Compound  Space group  Method  Result
Ga6C3N2  No. 166  PBEsol  elastic constant C33 297.4 GPa; elastic constant C44 80.66 GPa; Poisson's ratio (Hill average) 0.249; longitudinal speed of sound in a polycrystal 6.786 km/s; transverse speed of sound in a polycrystal 3.921 km/s; elastic Debye temperature 565.1 K
V6CO2  No. 162  r2SCAN  elastic constant C33 368.5 GPa; elastic constant C44 125.9 GPa; Poisson's ratio (Hill average) 0.334; longitudinal speed of sound in a polycrystal 7.864 km/s; transverse speed of sound in a polycrystal 3.923 km/s; elastic Debye temperature 596.4 K
copper aluminum titanium selenide CuAlTiSe4  No. 82  PBEsol  elastic constant C33 57.55 GPa; elastic constant C44 20.47 GPa; median energy of the optical transitions 2.820 eV; Poisson's ratio (Hill average) 0.309; longitudinal speed of sound in a polycrystal 3.485 km/s; transverse speed of sound in a polycrystal 1.831 km/s
Nb8Ru3Cu5  P4mm  r2SCAN  elastic constant C33 254.3 GPa; elastic constant C44 82.29 GPa; Poisson's ratio (Hill average) 0.372; longitudinal speed of sound in a polycrystal 5.455 km/s; transverse speed of sound in a polycrystal 2.462 km/s; elastic Debye temperature 332.3 K
W6Ru7 intermetallic  No. 166  PBEsol  elastic constant C33 552.9 GPa; elastic constant C44 91.46 GPa; Poisson's ratio (Hill average) 0.437; longitudinal speed of sound in a polycrystal 4.950 km/s; transverse speed of sound in a polycrystal 1.654 km/s; elastic Debye temperature 228.7 K
CaIr2Pb7 intermetallic  No. 139  r2SCAN  elastic constant C33 84.26 GPa; elastic constant C44 11.27 GPa; Poisson's ratio (Hill average) 0.389; longitudinal speed of sound in a polycrystal 2.698 km/s; transverse speed of sound in a polycrystal 1.149 km/s; elastic Debye temperature 130.1 K
NbPt2Al5 intermetallic  No. 139  r2SCAN  elastic constant C33 240.2 GPa; elastic constant C44 89.43 GPa; Poisson's ratio (Hill average) 0.291; longitudinal speed of sound in a polycrystal 5.370 km/s; transverse speed of sound in a polycrystal 2.915 km/s; elastic Debye temperature 389.9 K
sodium scandium silver chloride NaScAg2Cl6  No. 146  PBEsol  elastic constant C33 42.46 GPa; elastic constant C44 9.09 GPa; Poisson's ratio (Hill average) 0.391; longitudinal speed of sound in a polycrystal 3.583 km/s; transverse speed of sound in a polycrystal 1.517 km/s; elastic Debye temperature 179.2 K
Cd3Mg3S2Te4  No. 156  r2SCAN  elastic constant C33 72.39 GPa; elastic constant C44 12.31 GPa; Poisson's ratio (Hill average) 0.350; longitudinal speed of sound in a polycrystal 3.766 km/s; transverse speed of sound in a polycrystal 1.808 km/s; elastic Debye temperature 193.2 K
titanium aluminum nitride Ti4AlN4  No. 87  r2SCAN  elastic constant C33 516.9 GPa; elastic constant C44 137.1 GPa; Poisson's ratio (Hill average) 0.261; longitudinal speed of sound in a polycrystal 9.149 km/s; transverse speed of sound in a polycrystal 5.203 km/s; elastic Debye temperature 792.1 K
ordered AgAl0.5Ga0.5O2  No. 166  HSE06  elastic constant C33 473.9 GPa; elastic constant C44 15.74 GPa; Poisson's ratio (Hill average) 0.348
zirconium palladium indium arsenide Zr2Pd2InAs  No. 122  PBEsol  elastic constant C33 185.8 GPa; elastic constant C44 62.25 GPa; Poisson's ratio (Hill average) 0.323; longitudinal speed of sound in a polycrystal 5.016 km/s; transverse speed of sound in a polycrystal 2.566 km/s; elastic Debye temperature 315.8 K
Y3Ru2Al intermetallic  No. 123  HSE06  elastic constant C33 128.0 GPa; elastic constant C44 51.66 GPa; Poisson's ratio (Hill average) 0.270; longitudinal speed of sound in a polycrystal 4.949 km/s; transverse speed of sound in a polycrystal 2.779 km/s; elastic Debye temperature 334.5 K
Mg3HfAu4  P4/mmm  HSE06  elastic constant C33 127.6 GPa; elastic constant C44 57.19 GPa; Poisson's ratio (Hill average) 0.342
WIrNi2 intermetallic  No. 139  PBEsol  elastic constant C33 379.1 GPa; elastic constant C44 175.7 GPa; Poisson's ratio (Hill average) 0.319; longitudinal speed of sound in a polycrystal 5.365 km/s; transverse speed of sound in a polycrystal 2.766 km/s; elastic Debye temperature 396.4 K
vanadium nitride V8N  No. 136  r2SCAN  elastic constant C33 345.3 GPa; elastic constant C44 53.37 GPa; Poisson's ratio (Hill average) 0.357; longitudinal speed of sound in a polycrystal 6.980 km/s; transverse speed of sound in a polycrystal 3.293 km/s; elastic Debye temperature 476.9 K
cadmium bismuth oxide CdBi2O6  No. 162  r2SCAN  elastic constant C33 107.8 GPa; elastic constant C44 34.68 GPa; Poisson's ratio (Hill average) 0.335; longitudinal speed of sound in a polycrystal 4.444 km/s; transverse speed of sound in a polycrystal 2.212 km/s; elastic Debye temperature 305.1 K
Zn3NbAu4 intermetallic  No. 123  HSE06  elastic constant C33 158.8 GPa; elastic constant C44 63.27 GPa; Poisson's ratio (Hill average) 0.349; longitudinal speed of sound in a polycrystal 3.803 km/s; transverse speed of sound in a polycrystal 1.829 km/s; elastic Debye temperature 241.7 K
AgReO4  I41cd  PBEsol  elastic constant C33 82.97 GPa; elastic constant C44 7.83 GPa; Poisson's ratio (Hill average) 0.387; longitudinal speed of sound in a polycrystal 2.562 km/s; transverse speed of sound in a polycrystal 1.099 km/s; elastic Debye temperature 144.6 K
barium silver indium silicide Ba2Ag4InSi3  No. 115  r2SCAN  elastic constant C33 98.26 GPa; elastic constant C44 37.65 GPa; Poisson's ratio (Hill average) 0.291; longitudinal speed of sound in a polycrystal 4.029 km/s; transverse speed of sound in a polycrystal 2.186 km/s; elastic Debye temperature 255.2 K
Nb2Mo5 intermetallic  No. 139  PBEsol  elastic constant C33 444.1 GPa; elastic constant C44 91.44 GPa; Poisson's ratio (Hill average) 0.310; longitudinal speed of sound in a polycrystal 6.334 km/s; transverse speed of sound in a polycrystal 3.325 km/s; elastic Debye temperature 440.3 K
1T-PtS2  P-3m1  r2SCAN+D3(BJ)  elastic constant C33 25.52 GPa; elastic constant C44 26.79 GPa; Poisson's ratio (Hill average) 0.211
CdSiBr6  No. 148  WC  elastic constant C33 67.56 GPa; elastic constant C44 16.34 GPa; Poisson's ratio (Hill average) 0.290; longitudinal speed of sound in a polycrystal 3.269 km/s; transverse speed of sound in a polycrystal 1.779 km/s; elastic Debye temperature 199.0 K
lithium silver indium selenide LiAgIn2Se4  No. 82  HSE06  elastic constant C33 53.07 GPa; elastic constant C44 22.12 GPa; Poisson's ratio (Hill average) 0.329; longitudinal speed of sound in a polycrystal 3.448 km/s; transverse speed of sound in a polycrystal 1.742 km/s; elastic Debye temperature 193.0 K